DFT results

Q: What does DFT-r2SCAN give for Ni₅MgAs (P4/mmm, #123)?
A: The formation energy is -0.15 eV/atom.

Q: What does DFT-r2SCAN give for Be₂GeSiAs₄ (I4̄, #82)?
A: The directionally averaged hole effective mass (harmonic mean) is 0.219 mₑ.

Q: What does DFT-r2SCAN give for TiHf₂TaO₈ (C222, #21) (remark: not the ground state)?
A: The formation energy is -3.44 eV/atom.

Task: estimate the DFT-HSE06 result for TiAg₂Al (P4/mmm, #123).
Answer: volume per atom 16.8 Å3/atom

Task: estimate the DFT-r2SCAN result for SnSSe (Pm, #6) (remark: doubtful: it includes the strain energy of another functional's geometry).
Answer: energy per atom referenced to the Pmn21 atomic arrangement 4.816 meV atom⁻¹

Q: What does PET-OMat-S (machine-learned potential) give for TaGeBi (P4/nmm)?
A: The bulk modulus K is 112 GPa.

Task: estimate the DFT (LDA) result for RuCo₈ (I4/mmm, #139).
Answer: mean density of states in a window of roughly ±0.2 eV centred on E_F 1.720 states/eV per atom, spin polarisation near the Fermi level -12.59 % and largest atomic spin magnetic moment 1.398 Bohr magnetons

Q: What does DFT-r2SCAN give for Y₃ScPt₄Ag₄ (Cm, #8) (+3.6% strain applied along the [100] axis)?
A: The mean density of states in a window of roughly ±0.4 eV centred on E_F is 0.444 states/eV per atom, the E_strained − E_unstrained is 6.453 meV atom⁻¹ and the uniaxial tensile stress (negative in compression) is 2.869 GPa.

Task: estimate the r²SCAN+D3(BJ) result for SrZn₄Ge₃ (P4/mmm, #123).
Answer: volume per atom 18.8 Å3/atom

Task: estimate the mBEEF result for ZrTiSe4 (P2/m) (-3% biaxial strain in the (001) plane, other dimensions held).
Answer: mean density of states in a window of roughly ±0.2 eV centred on E_F 0.111 states/eV per atom

Q: What does PBEsol+U give for YCr2AlO6 (R3) (R3 order with 100% unlike pairs)?
A: The net spin moment is 0.60 Bohr magnetons per atom.

Q: What does SCAN give for HfSnSe₂Te₂ (Pm, #6) (-3% equibiaxial strain in (001))?
A: The mean density of states in a window of roughly ±0.4 eV centred on E_F is 0.251 states/eV per atom.